compound, symmetry, case, functional, remark, result
bixbyite In2O3, Ia-3, "Rh on In's site, S6-symmetric In site, neutral", r2SCAN + T-matrix and Boltzmann transport, this method missed its lab check, lattice thermal conductivity at 300 K (1e17 defects/cm³) 13.4 W/(m K); lattice thermal conductivity at 300 K (1e18 defects/cm³) 13.4 W/(m K); lattice thermal conductivity at 300 K (1e19 defects/cm³) 13.4 W/(m K); lattice thermal conductivity at 300 K (1e20 defects/cm³) 13.0 W/(m K); lattice thermal conductivity at 300 K (1e21 defects/cm³) 10.7 W/(m K)
Bi segregated at the Σ7 (321)[-111] symmetric tilt grain boundary in fcc Al, -, one solute per 1.19 nm² of boundary area, r²SCAN, only its sign was checked against measurements, Rice-Wang change in the work of separation per solute atom (negative if embrittling) (solute at its most stable site on either fracture surface) -1.34 eV; change in the work of separation per area (solute at its most stable site on either fracture surface) -0.18 J/m²
reaction MoH2Cp2* → MoH2(cyclo[CCHCHCHCH])(Cp)* + H* on Mo(110) precovered with 1.7 (Cp) per nm², -, surface cell area 1.75 nm², optB88-vdW//rev-vdW-DF2, the same calculation in rev-vdW-DF2 missed its lab check on clean surfaces' barriers, activation barrier from the adsorbed reactant 1.00 eV; energy of the transition state relative to the gas-phase reactant -2.99 eV
"Zr-doped Pca21 HfO₂, 50% of cation sites, with (100)-layered dopants occupying adjacent cation planes in sequence", -, fully relaxed Hf₁₆Zr₁₆O₆₄ supercell, HSE06, -, calculated band gap (counting any defect levels) 5.73 eV
surface reaction AlH(CH₃)₂I(ads) + TiI₃(ads) → Al(CH₃)₂I(ads) + TiHI₃(ads) on Al-terminated Al₃Ti(110), -, -, optB88-vdW//rev-vdW-DF2, this method puts whole depositions too far uphill; a bond is so stretched that an adsorbate may be little more than its pieces; an adsorbate has partly split, reaction energy (each species adsorbed separately) -0.17 eV
"NiAl (CsCl prototype), Σ5 (310)[001] symmetric tilt GB, Cu on Al site", -, one solute per 0.78 nm² of boundary area, r²SCAN, not checked against measurements, segregation energy from a substitutional site in bulk NiAl (negative if bound) (most stable site) -0.52 eV
a-HfO₂ (6.7 OH/nm²), -, "reaction HfCl4 → HfCl3* + Cl* at a full inhibitor layer of benzenethiol (bound by PhSH + OH* → C6H5S* + H2O; 4.2 per nm²), supercell area 1.19 nm², p_gas = 10 Pa", transition-state theory on HSE06-D3(BJ)//r2SCAN+rVV10, not checked against measurements; one patch of a glass that a learned potential made; with estimated vibrations, log10 of the rate constant of the reaction from the adsorbed state in s⁻¹ (250 °C) 3.2
H interstitial in 5:1:6 (In:Ga:Zn) amorphous In-Ga-Zn oxide, -, mean value over the sites, r2SCAN + transition-state theory, a learned potential made the glass; not checked against measurements, "log10 of the lowest-barrier hop's rate per second (charge +1, the proton moves to another O, at 100 °C) 6.4; log10 of the lowest-barrier hop's rate per second (charge +1, the proton moves to another O, at 250 °C) 8.3; log10 of the lowest-barrier hop's rate per second (charge +1, the proton moves to another O, at 400 °C) 9.3"
gas-phase dissociative ionization e⁻ + Si(OMe)3 → Si(OMe)2 + OCH3⁺ (rearranged) + 2 e⁻, -, -, CCSD(T)//ωB97X-D3(BJ), not checked against measurements, thermochemical threshold energy at 0 K 9.98 eV
clean W(110) surface, -, "(cyclopentadienyl)tris(dimethylamido)hafnium adsorbed on a full inhibitor layer of thiophene (bound by thiophene → C4H4S*; 2.7 per nm²), less one molecule per cell,, 1.48 nm² supercell", optB88-vdW//r2SCAN+rVV10, not checked against measurements; its electronic state is in doubt, molecular adsorption energy (negative if bound) -1.15 eV
CH4 adsorbed on bare C54-TiSi2(001), -, "coverage 0.64 per nm², intact", r2SCAN+rVV10, "the thin slab distorts; the surface is metastable, as it has a lower form", net Bader charge on the adsorbate -0.04 e; work function change on adsorption -0.21 eV
low-cristobalite SiO₂ (101) facet terminated by single silanols at 4.9/nm², -, "O atom (in C6H19HfInN3O2; bonded to H and In; accepting an H bond from O) of the adsorbed product of the step In-O-H* + Hf(NMe2)4 → In-O-Hf(NMe2)3* + HNMe2 (earlier: InMe3 binds at O-H and loses Me as CH4, then H2O replaces the grafted group's Me with OH, releasing CH4 (twice)), adsorbed at an areal density of 0.61/nm²", HSE06 ΔSCF on r2SCAN+rVV10 geometries, "its lab check passed, but had no case like this; the product may have lower forms", "core-level O 1s binding energy (from the vacuum level of the adsorbate-free surface, calibrated to one measured line) 537.29 eV; core-level O 1s binding-energy shift (relative to the substrate's own line) -0.66 eV"
amorphous CaMgSi₂O₆ network, -, "reaction Si-O + H2O → Si-OH + H-O of one molecule with one Si-O bond, at a representative 1.62 Å Si–O bond, with the attacked Si coordinated by 4 O, and the leaving O by 1 Si and 2 Ca at 94° and 108° to that bond", transition-state theory on r2SCAN+rVV10, "not checked against measurements; a learned potential made the glass; other bonds change too; the search is unsure in glasses with a metal; the highest of 2 saddles; includes the molecule's move from another atom, where it may react more easily; a higher saddle may lie on the way; no tunnelling or back reaction", "log10 of the rate constant in s⁻¹ (once the molecule is beside the bond, 400 °C) 5.5; log10 of the rate constant in s⁻¹ (once the molecule is beside the bond, 900 °C) 8.7"
"initially bare Ru(0001), after adsorbing 15.9 Br per nm²", -, "reaction Br(g) → Br(surface), 0.76 nm² cell", r2SCAN+rVV10, "this method missed its lab check; a rebuilt layer, which a real surface needn't reach", mean reaction energy (from zero up to this coverage) -2.46 eV
"H-capped silicon (100)-(2×1) surface, one H on each atom of the dimers", -, "tricarbonyl(2,3-dimethylbutadiene)ruthenium adsorbed, 1.18 nm² supercell", transition-state theory on r2SCAN+rVV10, not checked against measurements, log10 of the rate constant of molecular desorption in s⁻¹ (150 °C) 12.5
reaction MeCpH* → (MeCp)* + H* on Rh(111), -, MeCpH: 1-methylcyclopentadiene, RPBE//rev-vdW-DF2, -, activation barrier from the adsorbed reactant 0.39 eV; energy of the transition state relative to the gas-phase reactant -0.26 eV
Ti2N, P42/mnm, "Ni migration by the vacancy mechanism, on Ti's site, paired with a vacancy of Ti", RPBE on r2SCAN geometries, the same calculation in r2SCAN missed its lab check, activation energy of diffusion at a fixed vacancy concentration 1.72 eV
the gas-phase dissociation SnF2(NH2)2 → SnF(NH2)2 + F, -, -, r2SCAN-D4//ωB97X-D3(BJ), not checked against measurements, bond dissociation energy at 0 K 4.72 eV
clean (-111) facet of m-ZrO₂, -, "ligand transfer O* + SO2Cl2 → O-SO2Cl* + Cl*, which hands Cl to a top Zr atom (originally bonded to 6 O), 1.33 nm² surface cell", r2SCAN+rVV10, -, zero-point correction to the activation barrier (from the adsorbed state) -0.02 eV; zero-point correction to the transition-state energy (relative to the separated reactants) 0.01 eV; zero-point correction to the adsorption energy before reaction 0.03 eV; zero-point correction to the reaction energy (from the separated reactants to the product) 0.06 eV
gaseous ReO3F, -, name: fluorotrioxorhenium, ωB97M-V without VV10//ωB97X-D3(BJ), -, dipole moment 1.06 D
surface reaction TaCl₅(ads) + AlI₂(ads) → TaCl₄(ads) + AlClI₂(ads) on Al-terminated Al₃Ta(110), -, -, harmonic transition-state theory on RPBE//rev-vdW-DF2, the program warned about an electronic state, "log10 of the backward rate constant in s⁻¹ (300 °C, per site at unit coverages) -1.0"
lone copper adatom at a close-packed Cu(100) step, -, -, transition-state theory on RPBE with r2SCAN+rVV10's prefactor, the same calculation in r2SCAN+rVV10 missed its lab check on barriers, rate per path of hopping on the terrace (25 °C) 12000 s⁻¹; rate per path of hopping on the terrace (100 °C) 590000 s⁻¹; rate per path of hopping on the terrace (250 °C) 5.2e+07 s⁻¹; rate per path of hopping on the terrace (400 °C) 6.3e+08 s⁻¹
one K atom on free-standing pristine monolayer 1H-NbS2, -, -, r2SCAN+rVV10 on rev-vdW-DF2 geometries, "this method missed its lab check; noisy, as this method makes the sheet falsely magnetic", "binding energy (at its deepest site, against the free atom, positive if bound) 3.64 eV; energy relative to the free atom (at the transition state for passing through) 4.50 eV"
aqueous-phase hydrolysis of the In-N linkage by water in the In(OH)₂(H₂O)-NHIn(OH)₂(H₂O) cluster representing InN, -, "neat H₂O, hydrolytic route, 3 added explicit H₂O", ωB97M-V/SMD//B3LYP-D4, "this method missed its lab check; includes the metal's uptake of water; the metal may hold too few waters; forms with a further bridge, which can be much lower, were left out", "Gibbs energy of the reactant complex relative to the separated reactants (25 °C) -31.5 kJ/mol; Gibbs energy of the transition state relative to the separated reactants (In-N breaks, 25 °C) 27.0 kJ/mol; Gibbs energy of the product complex relative to the separated reactants (25 °C) -28.0 kJ/mol"